DFT results

rev-vdW-DF2 gives an ordered monolayer of the aminosilane C16H37NSi (O-H* + R-SiMe2(NMe2) → O-SiMe2R* + HNMe2, R = dodecyl) on α-cristobalite SiO2(101) (4.9 single silanols/nm²) (2.45 molecules/nm², 2 per cell) (remark: this kind of calculation missed its lab check; such tilts were far too large) a mean chain tilt from the substrate normal of 62.5 degrees.
rev-vdW-DF2 gives an ordered monolayer of the phosphonic acid C6H7O3P (R-PO(OH)2 → RPO3H* + ½ H2, R = phenyl) on clean Cu(100) (4.51 molecules/nm², 2 per cell) (remark: this kind of calculation missed its lab check; such tilts were far too large) a mean chain tilt from the substrate normal of 3.5 degrees.
rev-vdW-DF2 predicts that an ordered monolayer of the thiol C18H38S (R-SH → RS* + H*, R = octadecyl, H* on a surface anion) on pristine m-HfO2(001) (2.53 molecules/nm², 2 per cell) (remark: this kind of calculation missed its lab check; such tilts were far too large; includes a rearrangement of the surface) has a mean chain tilt from the substrate normal of 64.5 degrees.
rev-vdW-DF2 gives an ordered monolayer of the phosphonic acid C11H25O4P (R-PO(OH)2 → RPO3H* + H*, R = 11-hydroxyundecyl, H* on a surface anion) on bare Cu2O(111) surface (4.84 molecules/nm², 3 per cell) (remark: this kind of calculation missed its lab check; such tilts were far too large; a non-stoichiometric surface may be more stable; not every molecule is bonded to the surface; protons moved, so the layer isn't quite the equation's product; includes a rearrangement of the surface) a mean chain tilt from the substrate normal of 28 degrees.
rev-vdW-DF2 gives an ordered monolayer of the carboxylic acid C19H38O2 (R-COOH → RCOO* + H*, R = octadecyl, H* on a surface anion) on bare α-Al2O3(0001) (3.41 molecules per nm², 2 per cell) (remark: this kind of calculation missed its lab check; such tilts were far too large) a mean chain tilt from the substrate normal of 53 degrees.
rev-vdW-DF2 predicts that an ordered monolayer of the thiol C8H18S (R-SH → RS* + ½ H2, R = octyl) on clean Ta(110) (5.21 molecules/nm², 2 per cell) (remark: this kind of calculation missed its lab check; such tilts were far too large) has a mean chain tilt from the substrate normal of 29.5 degrees.